Calculated properties

With PET-OMat-S (machine-learned potential), we obtain for LuN2 (Fm-3m, No. 225) a formation energy per atom of 0.1 eV/atom.
Calculations on NbRb3O8 (I-42m, No. 121) with DFT-r2SCAN yield a computed smallest direct gap of 3.484 eV.
With DFT-r2SCAN, we obtain for UAuCu4 (F-43m) (+0.8% uniaxial strain along [001]) (remark: not the ground state) a computed bandgap energy of 0.0 eV. In experiments on unstrained UAuCu4 (AuBe5 type, F-43m), the band gap is 0 eV (a metal, no gap).
With PBEsol+DMFT, we obtain for PdSe2 (palladium diselenide) (Pa-3, No. 205) a largest screened d-shell local moment in the paramagnetic phase of 0.088 μ_B, a largest instantaneous d-shell moment m_inst of 0.893 μ_B and an effective mass enhancement of 1.104.
With rSCAN, we obtain for Zn12ZrHfY2 (P-6m2, No. 187) (remark: doubtful: it includes the strain energy of another functional's geometry) a formation energy per atom of -0.3 eV/atom.
With DFT (LDA), we obtain for Mg3Au4Ga (P4/mmm) an electronic DOS in a window of about ±0.2 eV centered on the Fermi energy of 0.282 states/eV per atom.
Calculations on Hg3Mg3S4Se2 (P3m1, No. 156) with PET-OMAD-S (machine-learned potential) yield a G_Hill of 14.09 GPa, a Young's modulus E in the Hill approximation of 38.83 GPa, an elastic tensor component C11 of 73.45 GPa, an elastic tensor component C12 of 47.86 GPa, an elastic tensor component C13 of 37.45 GPa and an elastic tensor component C33 of 83.42 GPa.
Calculations on Pt5RhMg6 (Cmmm, No. 65) with DFT-PBEsol yield a formation energy per atom of -0.8 eV/atom.
With PET-OMat-S (machine-learned potential), we obtain for In3S4 (C2/m, No. 12) a lowest zone-centre optic mode frequency (negative when imaginary) of 70.54 cm-1.
Calculations on γ-Si3N4 (Fd-3m) (+1.6% uniaxial strain along [110]) with DFT-PBEsol yield an electron effective mass of 0.38 mₑ. In experiments on Si3N4 (amorphous), the electron mass is 0.5 m_e (film, approximate value).
Calculations on WMnP2 (P63/mmc, No. 194) with SevenNet-0 (machine-learned potential) yield a volume of 13 Å³ per atom.
With vdW-DF-cx, we obtain for C5H3BrN2O2 (P1) (at 4 GPa) (remark: doubtful) a m_h* (harmonic average over directions) of 2.244 mₑ.
With evGW0@PBEsol, we obtain for LaAu2AlO4 (C2/m) a computed smallest direct gap of 2.545 eV.
With DFT-HSE06, we obtain for ZrCdN2 (I41/amd, No. 141) (+1% uniaxial strain along [001]) a mean transverse strain ε_trans of -0.264 %.
With DFT-PBEsol, we obtain for Mo8Nb (I4/mmm, No. 139) (+0.5% biaxial strain in the (001) plane) a volume of 16 Å³ per atom.
Calculations on Fe3Ta2La (P4/mmm, No. 123) (spins alternating (100) planes) with DFT-PBEsol yield an electronic DOS in a window of about ±0.4 eV centered on the Fermi energy of 0.900 states/eV per atom, a max. atomic spin moment m_s of 0.000 μ_B and a total energy with respect to the ferromagnetically initialised solution of 0.09 meV per Fe atom.
Calculations on AlIn2P2As (Cm, No. 8) with DFT-PBEsol yield a volume of 24 Å³ per atom.
With DFT-PBEsol, we obtain for Ti4CoAg3 (P4/mmm) (remark: doubtful: it relaxed to a cell whose proportions differ from the given one's by over 8%) a formation energy per atom of -0.1 eV/atom.
Calculations on TaGaPb4O8 (Cmmm, No. 65) with DFT-HSE06 yield a computed smallest direct gap of 2.695 eV and a median of the optical transition energies of 6.618 eV.
With PET-OMat-S (machine-learned potential), we obtain for Cd2Mg2S2SeTe (Amm2, No. 38) a G_Hill of 15.51 GPa, a Young's modulus E in the Hill approximation of 41.71 GPa, a ν_VRH of 0.344, a polycrystalline longitudinal sound velocity of 4.025 km/s, a polycrystalline transverse sound velocity of 1.961 km/s and an elastic-constant Debye temperature T_D of 216.0 K.
Calculations on AlTaSi (P21/m, No. 11) (+1.5% biaxial strain in the (010) plane, other dimensions held) with DFT-r2SCAN yield an electronic DOS in a window of about ±0.4 eV centered on the Fermi energy of 0.350 states/eV per atom, a total energy per atom referenced to zero strain of 6.903 meV per atom and an average in-plane stress (σ_xx + σ_yy)/2 (tensile > 0) of 4.731 GPa.
Calculations on MnP-type iridium monosilicide (Pnma, No. 62) (+1% biaxial strain in the (001) plane) with DFT-PBEsol yield an electronic DOS in a window of about ±0.2 eV centered on the Fermi energy of 0.451 states/eV per atom, a total energy per atom referenced to zero strain of 3.098 meV per atom and an average in-plane stress (σ_xx + σ_yy)/2 (tensile > 0) of 3.600 GPa.
With LDA (VWN), we obtain for NiNdO2 (P4/mmm, No. 123) a computed bandgap energy of 0.0 eV.
Calculations on GaLi2Ca (Fm-3m, No. 225) with AM05 yield an electronic DOS in a window of about ±0.2 eV centered on the Fermi energy of 0.719 states/eV per atom and a mean Fermi speed of 3.623 10⁵ m/s.
Calculations on FeLiBr2I2 (C2, No. 5) (+0.75% biaxial strain in the (001) plane) with DFT-HSE06 yield a magnetic moment of 0.0 Bohr magnetons per atom.
Calculations on YPo (Fm-3m, No. 225) with DFT-PBEsol yield an electronic DOS in a window of about ±0.2 eV centered on the Fermi energy of 0.644 states/eV per atom and a mean Fermi speed of 7.137 10⁵ m/s.
Calculations on Zn5CdSSe5 (P3m1, No. 156) with DFT-PBEsol yield an electron effective mass of 0.10 mₑ.
With r2SCAN-L, we obtain for Pb2Cd4Se3Te3 (Cm) (at 3 GPa) a computed smallest direct gap of 1.347 eV.
Calculations on Pb3NiBa (I4mm, No. 107) with DFT-HSE06 yield an electronic DOS in a window of about ±0.2 eV centered on the Fermi energy of 0.333 states/eV per atom, a G_Hill of 24.95 GPa, a Young's modulus E in the Hill approximation of 64.28 GPa, an elastic tensor component C11 of 85.78 GPa, an elastic tensor component C12 of 33.77 GPa and an elastic tensor component C13 of 33.53 GPa.
Calculations on triclinic strontium magnesium molybdenum oxide with DFT-r2SCAN (remark: doubtful: it includes the strain energy of another functional's geometry) yield a formation energy per atom of -2.9 eV/atom.
With AM05, we obtain for In3Au3Ni3Cu (P3m1, No. 156) (remark: doubtful: it includes the strain energy of another functional's geometry) a formation energy per atom of 0.0 eV/atom.
Calculations on Al5Ir2Ti (I4/mmm, No. 139) with DFT-r2SCAN yield an elastic tensor component C33 of 224.2 GPa, an elastic tensor component C44 of 101.9 GPa, a ν_VRH of 0.232, a polycrystalline longitudinal sound velocity of 5.983 km/s, a polycrystalline transverse sound velocity of 3.536 km/s and an elastic-constant Debye temperature T_D of 474.0 K.